Computed values

A C atom (in C3H6O2; bonded to 2 H and 2 C) of reacted EtCOOH (turned into C4H9O2 (with CH3 from the slab, on Si)) on (101)-oriented α-cristobalite SiO2 with surface concentrations of 2.4 × 10¹⁴ OSi(CH3)3/cm² and 2.4 × 10¹⁴ OH/cm² (adsorption density 0.61 nm⁻²) was studied in r2SCAN on r2SCAN+rVV10 geometries (remark: one of several forms of this termination; other products may be lower), where its Bader charge of C (ground state) equals 0.04 e, its Bader charge of C (with the core hole, counting its charge) equals -1.08 e and its adsorbate's gain of Bader electrons with the core hole (which overstates the charge transfer) equals 0.22.
Within r2SCAN on r2SCAN+rVV10 geometries, a C atom (in C6H16NSi; bonded to H, 2 C and N; one of 2 alike) of reacted SiH3(NiPr2) (split into C6H16NSi (on Al and O) and H (on Al)) on bare α-Al2O3(0001) (coverage 0.73 per nm²) (remark: other products may be lower) is found to have a Bader charge of C (ground state) of 0.28 e, a Bader charge of C (with the core hole, counting its charge) of -0.76 e, an adsorbate's gain of Bader electrons with the core hole (which overstates the charge transfer) of 0.12 and a range of the initial-state C 1s shifts over the like atoms (highest less lowest) of 0.05 eV.
Within r2SCAN on r2SCAN+rVV10 geometries, a C atom (bonded to 3 H and O; C-O 1.40 Å; one of 2 alike) of intact adsorbed Hf(OMe)4 on Mo(110), with half a layer of O in threefold hollows (2×1) (coverage 0.89 per nm²) (remark: the hole is probably overscreened in this small cell) is found to have a Bader charge of C (with the core hole, counting its charge) of -0.54 e and an adsorbate's gain of Bader electrons with the core hole (which overstates the charge transfer) of 0.31.
Within r2SCAN on r2SCAN+rVV10 geometries, a C atom (bonded to H, 2 C and Hf; one of 5 alike) of intact adsorbed HfCp(NMe2)3 on clean TiN(100) (adsorption density 0.86 nm⁻²) (remark: the hole is probably overscreened in this small cell; a charge-transfer final state, so the main line may lie higher) is found to have a Bader charge of C (with the core hole, counting its charge) of -1.29 e and an adsorbate's gain of Bader electrons with the core hole (which overstates the charge transfer) of 0.88.
The V_{Si}–N_{C} complex in 4H-SiC (P63mc) (4H polytype, charge -3, on the Si site with 4 C at 1.88 to 1.89 Å and the C site with 4 Si at 1.88 to 1.90 Å, atom: C with 3 Si at 1.77 to 1.78 Å, 2.1 Å from the defect) was studied in r2SCAN meta-GGA, where its Bader charge of C (ground state) equals -2.65 e and its change in the Bader charge of C (from the perfect crystal) equals 0.08 e.
Within r2SCAN on r2SCAN+rVV10 geometries, a C atom (in C4H12HfN2; bonded to 3 H and N; C-N 1.46 Å) of the adsorbed product of the step Hf(NMe2)3* → Hf(NMe2)2* + NMe2* (earlier: Hf(NMe2)4 dissociates at its bond to NMe2) on wurtzite (B4) ZnO with a bare (10-10) surface (adsorption density 0.75 nm⁻²) (remark: the product may have lower forms) is found to have a Bader charge of C (ground state) of 0.34 e, a Bader charge of C (with the core hole, counting its charge) of -0.78 e and an adsorbate's gain of Bader electrons with the core hole (which overstates the charge transfer) of 0.19.
A C atom (in C5MoO5; bonded to O and Mo; one of 5 alike) of the adsorbed product of the step Mo(CO)6 → Mo(CO)5* + CO* on pristine aluminum (111) substrate (adsorption density 0.91 nm⁻²) was studied in r2SCAN on r2SCAN+rVV10 geometries (remark: the product may have lower forms), where its Bader charge of C (ground state) equals 0.78 e, its Bader charge of C (with the core hole, counting its charge) equals 0.12 e and its adsorbate's gain of Bader electrons with the core hole (which overstates the charge transfer) equals 0.96.
Within r2SCAN on r2SCAN+rVV10 geometries, a C atom (bonded to 3 H and B; one of 3 alike) of gaseous trimethylborane (BMe3) (isolated molecular species) is found to have a Bader charge of C (ground state) of -0.62 e and a Bader charge of C (with the core hole, counting its charge) of -1.35 e.